{"compound": "Cd7Ag", "space_group": "Fm-3m, cubic", "method": "r2SCAN", "density of states within about 0.4 eV of the Fermi energy [states/eV per atom]": 0.350}
{"compound": "B2O3", "space_group": "R-3c, rhombohedral", "system": "freestanding sheet, 4-layer slab", "method": "HSE06@PBE", "ionization energy [eV]": 8.71}